Computed values

CuIn<sub>2</sub>GeO<sub>6</sub> (Pmmn, no. 59) | r²SCAN | V/N: 11 Å³ per atom
LaPt (Cmcm, no. 63) | r²SCAN | calculated density: 10.96 g/cm³ | energy above the lowest-energy combination of other phases: -78 meV atom⁻¹ | atomization energy per atom: 6.08 eV per atom | Fermi-level density of states: 0.74 per eV per atom
Y<sub>4</sub>CoSi<sub>2</sub> (Pnma, no. 62) | r²SCAN | ΔH<sub>f</sub>: -0.5 eV per atom
CrAu<sub>7</sub>Bi (Amm2, no. 38) | r²SCAN | max. atomic moment: 3.76 Bohr magnetons | saturation magnetic polarisation J<sub>s</sub>: 0.00 T | absolute value of the spin polarization at E<sub>F</sub>: 0.00 % | energy by which FM order is favored over the best competing order: -56 meV per magnetic atom
MoCo (P2<sub>1</sub>/m, no. 11), (014)-oriented surface | PBEsol | workfunction: 4.8 eV
double perovskite Ca<sub>2</sub>FeOsO<sub>6</sub> | r²SCAN+U | ΔH<sub>f</sub>: -2.3 eV per atom
BiCr<sub>2</sub>I<sub>3</sub> (C2/m, no. 12) | r²SCAN+rVV10 | V/N: 31 Å³ per atom
manganese(III) fluoride (C2/c, no. 15) | r²SCAN+U+rVV10 | max. atomic moment: 3.30 Bohr magnetons | saturation magnetic polarisation J<sub>s</sub>: 0.97 T | energy by which FM order is favored over the best competing order: 6 meV per magnetic atom [experimental value: ordered moment = 4 μB (monoclinic, for Mn, 4.2 K)]
MnFeSnSe<sub>3</sub> (Pm, no. 6) | r²SCAN+rVV10 | computed E<sub>g</sub>: 0.0 eV
TiRuS<sub>3</sub> (P-31c, no. 163) | r²SCAN+rVV10 | calculated density: 4.95 g/cm³ | energy above the lowest-energy combination of other phases: 28 meV atom⁻¹ | atomization energy per atom: 5.31 eV per atom
PtSO4 (P42/m), (100) surface | r²SCAN | ionisation energy: 6.9 eV
half-Heusler LiInGe (F-43m) | r²SCAN | ΔH<sub>f</sub>: -0.3 eV per atom
sodium metaborate (I-42d, no. 122) | r²SCAN | ΔH<sub>f</sub>: -2.4 eV per atom [experimental value: NaBO2 (R-3c): formation enthalpy = -977 kJ/mol (298 K)]
Ca<sub>4</sub>Mg<sub>3</sub>H<sub>14</sub> (P-62m, no. 189), (21-31)-oriented surface | r²SCAN | surface energy σ: 0.7 J/m^2
MoSe4 (P4/mmm) | r²SCAN+rVV10 | ΔH<sub>f</sub>: -0.1 eV per atom
Rh<sub>3</sub>B<sub>7</sub>O<sub>13</sub>Br (F-43c, no. 219) | r²SCAN | modulus of rigidity: 117 GPa | elastic modulus (E): 290 GPa
InGaS (P2<sub>1</sub>/c, no. 14) | r²SCAN+rVV10 | ΔH<sub>f</sub>: -0.5 eV per atom
LiMgSc<sub>5</sub>V<sub>2</sub>N<sub>8</sub> (R3m, no. 160) | r²SCAN | magnetic moment: 0.1 μB/atom
ordered Sn<sub>0.75</sub>Ge<sub>0.25</sub> (Pmma, no. 51) | r²SCAN | V/N: 32 Å³ per atom
CoSiTe<sub>4</sub> (P2<sub>1</sub>, no. 4) | r²SCAN+rVV10 | calculated density: 6.25 g/cm³ | energy above the lowest-energy combination of other phases: 82 meV atom⁻¹ | atomization energy per atom: 3.39 eV per atom | Fermi-level density of states: 0.17 per eV per atom
AlHf<sub>3</sub>N<sub>5</sub> (Pm, no. 6) | r²SCAN | V/N: 13 Å³ per atom
Ga<sub>2</sub>HfO<sub>5</sub> (C2/c, no. 15) | r²SCAN | V/N: 11 Å³ per atom
Cr2MnGe (Fm-3m) | r²SCAN | max. atomic moment: 3.48 Bohr magnetons | saturation magnetic polarisation J<sub>s</sub>: 0.22 T | absolute value of the spin polarization at E<sub>F</sub>: 92 % | energy by which FM order is favored over the best competing order: -244 meV per magnetic atom
orthorhombic dicalcium silicide | r²SCAN | calculated density: 2.18 g/cm³ | energy above the lowest-energy combination of other phases: -43 meV atom⁻¹ | atomization energy per atom: 3.49 eV per atom [experimental value: density = 2.12 g/cm³ (X-ray density)]
ReMnGe2 (P21) | r²SCAN | calculated density: 11.02 g/cm³ | energy above the lowest-energy combination of other phases: 67 meV atom⁻¹ | atomization energy per atom: 4.64 eV per atom | Fermi-level density of states: 0.18 per eV per atom
Li<sub>2</sub>Pb<sub>2</sub>S<sub>3</sub> (C2/m, no. 12) | HSE06 | magnetic moment: 0.0 μB/atom
CoPd2Te2 (C2) | anisotropic Eliashberg theory in PBEsol | T<sub>c</sub> (aniso. Eliashberg): 0.2 K
beta-zirconium molybdate | r²SCAN | modulus of rigidity: 46 GPa | elastic modulus (E): 120 GPa
ordered Hg<sub>0.5</sub>Zn<sub>0.5</sub>SnSb<sub>2</sub> (I-4, no. 82), (121)-oriented surface | r²SCAN+rVV10 | surface energy σ: 0.6 J/m^2
scandium oxybromide (R-3m, no. 166) | r²SCAN+rVV10 | modulus of rigidity: 24 GPa | elastic modulus (E): 62 GPa
CuZrNbO<sub>5</sub> (P2<sub>1</sub>/c, no. 14), spin-unpolarized | r²SCAN+rVV10 | calculated density: 5.71 g/cm³ | atomization energy per atom: 6.64 eV per atom
MgPdInSb<sub>3</sub> (P3m1, no. 156) | r²SCAN+rVV10 | ΔH<sub>f</sub>: -0.4 eV per atom